Simulation summary

Task: estimate the HSE12 result for Ba<sub>2</sub>SrIn<sub>3</sub>Sn<sub>3</sub>H<sub>3</sub> [R3, #146].
Answer: reflectivity at 589 nm 42.27 %, real refractive index (589 nm) 4.539, absorption index k at 589 nm 0.878, real refractive index (193 nm) 0.816 and absorption index k at 193 nm 1.931

Task: estimate the r²SCAN result for CoCrF<sub>6</sub> [R-3, #148].
Answer: reflectivity at 589 nm 6.956 %, real refractive index (589 nm) 1.710, absorption index k at 589 nm 0.082, real refractive index (193 nm) 1.736 and absorption index k at 193 nm 0.629

Task: estimate the MN12-SX result for 2H-WTe2 [P63/mmc] (+0.75% uniaxial strain along [11-20]).
Answer: reflectivity at 589 nm 40.96 %, real refractive index (589 nm) 4.362, absorption index k at 589 nm 0.895, real refractive index (193 nm) 1.488 and absorption index k at 193 nm 2.446

Q: What does r²SCAN give for MgZnSiAl<sub>2</sub> [I4mm, #107]?
A: The reflectivity at 589 nm is 54.77 %, the real refractive index (589 nm) is 5.446, the absorption index k at 589 nm is 2.572 and the absorption index k at 193 nm is 2.290.

Task: estimate the TASK result for PbTiSe3 [Pm-3m].
Answer: reflectivity at 589 nm 56.69 %, real refractive index (589 nm) 2.841, absorption index k at 589 nm 3.389, real refractive index (193 nm) 0.912 and absorption index k at 193 nm 1.647

Q: What does r²SCAN give for Ir3CuAl4 [P2/m]?
A: The reflectivity at 589 nm is 51.50 %, the real refractive index (589 nm) is 2.856, the absorption index k at 589 nm is 2.947, the real refractive index (193 nm) is 2.002 and the absorption index k at 193 nm is 1.824.

Q: What does RS-DDH give for ordered AlP<sub>0.4</sub>As<sub>0.6</sub> [I-4m2, #119] (under 4 GPa pressure)?
A: The reflectivity at 589 nm is 23.69 %, the real refractive index (589 nm) is 2.896, the absorption index k at 589 nm is 0.000, the real refractive index (193 nm) is 2.161 and the absorption index k at 193 nm is 3.140.

Task: estimate the GGA-PBEsol result for Y<sub>3</sub>PdZn<sub>2</sub> [P4/mmm, #123].
Answer: reflectivity at 589 nm 53.90 %, real refractive index (589 nm) 2.196, absorption index k at 589 nm 2.973, real refractive index (193 nm) 1.208 and absorption index k at 193 nm 2.067

Q: What does r²SCAN give for Pd3Au3In2 [Pmmm] (-1.5% uniaxial strain along [001])?
A: The reflectivity at 589 nm is 60.70 %, the real refractive index (589 nm) is 2.331, the absorption index k at 589 nm is 3.554 and the absorption index k at 193 nm is 1.759.

Q: What does r²SCAN give for YAuO<sub>3</sub> [R-3c, #167]?
A: The reflectivity at 589 nm is 9.830 %, the real refractive index (589 nm) is 0.905, the absorption index k at 589 nm is 0.621, the real refractive index (193 nm) is 2.058 and the absorption index k at 193 nm is 1.060.

Task: estimate the r²SCAN+rVV10 result for PbGe<sub>2</sub>Si<sub>5</sub> [Pmm2, #25] (under 6 GPa pressure).
Answer: reflectivity at 589 nm 41.62 %, real refractive index (589 nm) 4.596, real refractive index (193 nm) 1.006 and absorption index k at 193 nm 2.801

Q: What does DFT-LDA give for Sc4FePt [P4/mmm]?
A: The reflectivity at 589 nm is 49.36 %, the real refractive index (589 nm) is 2.575, the absorption index k at 589 nm is 2.750, the real refractive index (193 nm) is 1.083 and the absorption index k at 193 nm is 2.247.

Q: What does GGA-PBEsol give for Pd<sub>2</sub>AgSn [Pmmm, #47]?
A: The reflectivity at 589 nm is 61.69 %, the real refractive index (589 nm) is 2.409, the absorption index k at 589 nm is 3.678, the real refractive index (193 nm) is 1.443 and the absorption index k at 193 nm is 1.749.

Q: What does GGA-PBEsol give for Ti<sub>3</sub>Nb<sub>3</sub>Pb<sub>2</sub> [R32, #155]?
A: The reflectivity at 589 nm is 56.32 %, the absorption index k at 589 nm is 3.417, the real refractive index (193 nm) is 1.731 and the absorption index k at 193 nm is 2.477.

Q: What does OFR2 give for Ir<sub>8</sub>Ni [I4/mmm, #139] (ε<sub>biax</sub> = +2% in the (110) plane)?
A: The reflectivity at 589 nm is 76.57 %, the real refractive index (589 nm) is 2.750, the absorption index k at 589 nm is 5.735, the real refractive index (193 nm) is 0.928 and the absorption index k at 193 nm is 1.837.

Q: What does rev-vdW-DF2 give for MoSn<sub>2</sub>S<sub>2</sub>Se<sub>4</sub> [P3m1, #156] (under 3 GPa pressure)?
A: The reflectivity at 589 nm is 41.96 %, the real refractive index (589 nm) is 4.122, the absorption index k at 589 nm is 1.475, the real refractive index (193 nm) is 1.589 and the absorption index k at 193 nm is 2.397.

Task: estimate the r²SCAN result for Ir2NiCuAl6 [Amm2] (at 5 GPa).
Answer: reflectivity at 589 nm 41.83 %, real refractive index (589 nm) 2.942, absorption index k at 589 nm 2.166, real refractive index (193 nm) 1.962 and absorption index k at 193 nm 2.358

Task: estimate the rev-vdW-DF2 result for Ta8SeS3 [I4mm] (at 6 GPa).
Answer: reflectivity at 589 nm 53.19 %, real refractive index (589 nm) 3.119, absorption index k at 589 nm 3.112, real refractive index (193 nm) 1.963 and absorption index k at 193 nm 2.640

Q: What does SCAN give for Pb<sub>3</sub>SnSe<sub>3</sub>Te [Amm2, #38] (ε<sub>biax</sub> = -3% in the (001) plane) (remark: doubtful: this method may have relaxed the cell to another structure than the given one)?
A: The reflectivity at 589 nm is 58.49 %, the real refractive index (589 nm) is 5.910, the absorption index k at 589 nm is 3.034, the real refractive index (193 nm) is 0.929 and the absorption index k at 193 nm is 1.548.

Task: estimate the r²SCAN+D3(BJ) result for AgC<sub>4</sub>As<sub>3</sub> [Ima2, #46].
Answer: reflectivity at 589 nm 40.85 %, real refractive index (589 nm) 3.035, absorption index k at 589 nm 2.060, real refractive index (193 nm) 1.610 and absorption index k at 193 nm 1.554

Task: estimate the r²SCAN result for Y<sub>4</sub>PSe<sub>2</sub>O [P2/m, #10].
Answer: reflectivity at 589 nm 35.09 %, real refractive index (589 nm) 1.427, absorption index k at 589 nm 1.704, real refractive index (193 nm) 2.150 and absorption index k at 193 nm 1.705

Task: estimate the LAK result for Al<sub>2</sub>GaP<sub>2</sub>As [I4mm, #107].
Answer: reflectivity at 589 nm 35.24 %, real refractive index (589 nm) 3.756, absorption index k at 589 nm 0.761, real refractive index (193 nm) 1.460 and absorption index k at 193 nm 2.771

Task: estimate the GGA-PBEsol result for PdTa2O6 [Cmmm].
Answer: reflectivity at 589 nm 18.91 %, real refractive index (589 nm) 2.349, absorption index k at 589 nm 0.610, real refractive index (193 nm) 1.784 and absorption index k at 193 nm 1.242

Q: What does GGA-PBEsol give for Ir<sub>7</sub>Hg [Fm-3m, #225] (ε<sub>biax</sub> = -0.5% in the (111) plane)?
A: The reflectivity at 589 nm is 76.24 %, the real refractive index (589 nm) is 2.347, the absorption index k at 589 nm is 5.321, the real refractive index (193 nm) is 1.193 and the absorption index k at 193 nm is 1.833.